Computed values

## HgZn2SSe2 (Pm)
r2SCAN results
unit-cell edge length a: 7.013 Å
cell length b: 4.050 Å
cell parameter along the c axis: 10.02 Å

## Ba3SrRu2O9 (P-3m1), substitutional iridium impurity at the ruthenium site, 1 in 6
PBEsol results
remark: doubtful
unit-cell edge length a: 5.812 Å
cell parameter along the c axis: 7.391 Å
average nearest-neighbor distance at the 6-coordinate dopant site: 1.948 Å
ΔV/V (per-atom volumes): 2.105 %

## Cu2HgSnSSe3 (Cm), Ge substituting for Sn, 1 in 4
r2SCAN results
unit-cell edge length a: 8.158 Å
cell length b: 8.181 Å
cell parameter along the c axis: 6.925 Å
average nearest-neighbor distance at the 4-coordinate dopant site: 2.390 Å
ΔV/V (per-atom volumes): -1.518 %

## antifluorite Mg2Ge (Fm-3m), Te substituting for Mg, 1 in 32
r2SCAN results
unit-cell edge length a: 6.407 Å
average nearest-neighbor distance at the 4-coordinate dopant site: 2.863 Å
ΔV/V (per-atom volumes): 1.907 %

## Y2SnC (P6_3/mmc)
r2SCAN results
unit-cell edge length a: 3.639 Å
cell parameter along the c axis: 15.70 Å
theoretical density: 5.691 g/cm3
average nearest-neighbor distance: 2.702 Å
minimum nearest-neighbour distance: 2.492 Å

## BaMgH4 (Cmcm)
r2SCAN results
unit-cell edge length a: 4.170 Å
cell length b: 13.68 Å
cell parameter along the c axis: 5.679 Å

## RuPt4NiGe4 (Amm2)
r2SCAN results
unit-cell edge length a: 7.399 Å
cell length b: 3.401 Å
cell parameter along the c axis: 12.28 Å

## CaMg6Gd (P-6m2)
PBEsol results
unit-cell edge length a: 6.708 Å
cell parameter along the c axis: 5.231 Å
theoretical density: 2.795 g/cm3
average nearest-neighbor distance: 3.234 Å
average distance d_avg from Gd to the 12 nearest atoms: 3.313 Å

## InAl6Sb7 (R3m)
r2SCAN results
unit-cell edge length a: 4.406 Å
cell parameter along the c axis: 75.54 Å

## Ga2Al3BAs6 (Pm), substitutional lead impurity at the gallium site (site 2 of 2), 1 in 4
r2SCAN results
unit-cell edge length a: 6.860 Å
cell length b: 3.963 Å
cell parameter along the c axis: 9.720 Å
average nearest-neighbor distance at the 4-coordinate dopant site: 2.691 Å
ΔV/V (per-atom volumes): 3.677 %

## Ca3Au2Zn9 (C2/m)
r2SCAN results
unit-cell edge length a: 13.89 Å
cell length b: 8.937 Å
cell parameter along the c axis: 4.358 Å

## Pd3Au3Ga2 (P-62m)
r2SCAN results
unit-cell edge length a: 7.042 Å
cell parameter along the c axis: 2.946 Å
theoretical density: 13.77 g/cm3
average nearest-neighbor distance: 2.661 Å
minimum nearest-neighbour distance: 2.604 Å